Calculated properties

OFR2 predicts that a 2D form of PdPtTe3S (space group #156) (1-layer slab) (remark: doubtful: the average over energy may be far from the value at the Fermi level itself, and can even change the other way) has a density of states within about 0.2 eV of the Fermi level of 0.562 states/eV per atom.
optB88-vdW gives the Sb_Te defect (site 3 of 3) in Pb2SeTe (space group #6) (site fraction 1/6) (remark: doubtful: it includes the strain energy of another functional's geometry) a substitution energy of 1.3 eV.
DFT-LDA gives the (010) surface of CdHg4SeTe4 (space group Imm2) (4.6 Å film) (remark: doubtful: it includes the strain energy of another functional's geometry) a surface energy of 0.2 J/m2.
HISS gives BiPbO2F (space group #11) a theoretical band gap of 3.7 eV.
N12 predicts that the (110) surface of ScAg2Zn (space group P4mm) (9.4 Å film) has a density of states within about 0.2 eV of the Fermi level of 0.743 states/eV per atom.
HSE06+D3(BJ) gives P substituting for Se (site 4 of 5) in Hf4ZrS5Se5 (space group P3m1) (1 in 15) a theoretical widest gap near the Fermi level of 0.850 eV and a theoretical gap between filled and empty levels of 0.000 eV.
DFT-LDA predicts that NiPt3Co2 (space group #123) has a density of states within about 0.4 eV of the Fermi level of 1.300 states/eV per atom, a spin polarisation near the Fermi level of -35.43 % and a largest spin moment on one atom of 1.773 μB.
GGA-PBEsol gives a M-TaTbO4(010) slab (5.5-Å-thick slab) a net magnetic moment of 1.0 μB/atom.
r2SCAN meta-GGA gives a CuZrSi(001) slab (space group #62) (10.8-Å-thick slab) a work function of 3.4 eV.
GGA-PBEsol predicts that AgZr2 (space group #139) has a density of states within about 0.4 eV of the Fermi level of 0.772 states/eV per atom.
HSE06 hybrid DFT gives the (001) surface of SnGeO4 (space group C2/m) (14.8 Å film) a theoretical smallest direct gap of 4.210 eV.
optB86b-vdW predicts that the Nb_Fe defect in CuAl2-type Sn2Fe (x_Nb = 25%) (remark: not the ground state) has a density of states within about 0.4 eV of the Fermi level of 0.688 states/eV per atom, a spin polarisation near the Fermi level of -22.57 %, a net spin moment of the cell of 3.925 μB and a largest spin moment on one atom of 1.954 μB.
GGA-PBEsol predicts that the Zn_Ni defect (next to 4 Co, 4 Fe and 4 Ni) in Ni4Co2FeMn (space group #99) (site fraction 1/16) has a density of states within about 0.4 eV of the Fermi level of 1.101 states/eV per atom, a spin polarisation near the Fermi level of -3.65 %, a net spin moment of the cell of 41.25 μB and a largest spin moment on one atom of 2.874 μB.
r2SCAN meta-GGA gives a Cu2Ni3Co2(100) slab (space group #107) (3.7-Å-thick slab) a density of states within about 0.2 eV of the Fermi level of 0.802 states/eV per atom, a spin polarisation near the Fermi level of -66.74 % and a largest spin moment on one atom of 2.138 μB.
SevenNet-0 (machine-learned potential) gives benitoite-type BaSi4O9 a formation energy of -2.9 eV/atom.
rev-vdW-DF2 predicts that a sheet of TaNi2S3 (space group P21/m) (1 layer) has a work function of 5.5 eV.
HSE06 hybrid DFT predicts that KTlCl2 (space group Fm-3m) has a theoretical band gap of 4.8 eV.
HSE06 hybrid DFT predicts that the Co_Cu defect in Cu2La2O5 (space group #55) (site fraction 1/8) has a net spin moment of the cell of 2 μB and a largest spin moment on one atom of 2.489 μB.
r2SCAN meta-GGA gives Au substituting for Ga (site 1 of 2) in hexagonal Ga2S3 (space group P61) (1 in 12) a substitution energy of 3.3 eV.
In experiments on bulk AgCl (Fm-3m), the smallest direct gap is 5.15 eV (single crystal, direct transition at zone centre). HISS gives an AgCl(110) slab (space group #136) (7.5-Å-thick slab) (remark: doubtful: the cells may differ in a second way, such as a distortion that only some of them made, so their differences needn't come from the stated change) a theoretical smallest direct gap of 4.046 eV.
HSE06+D3(BJ) gives the Al_Te defect in TeSe2 (space group #5) (site fraction 1/8) a theoretical widest gap near the Fermi level of 0.576 eV and a theoretical gap between filled and empty levels of 0.000 eV.
HSE06 hybrid DFT gives Gd6AsO8 (space group #8) (pair in the far arrangement) (remark: doubtful: it includes the strain energy of another functional's geometry) an interaction energy of the pair (negative for attraction) of -5.316 eV.
Experimentally, CdSe (α (hexagonal), P63mc) has a formation enthalpy of -136 kJ/mol (298 K). r2SCAN+D3(BJ)-ATM+SOC gives CdSe (space group #136) (remark: doubtful: it includes the strain energy of another functional's geometry) a formation energy of -0.7 eV/atom.
mBEEF predicts that an Al2InPd8(100) slab (space group #12) (19.3-Å-thick slab) has a work function of 4.6 eV.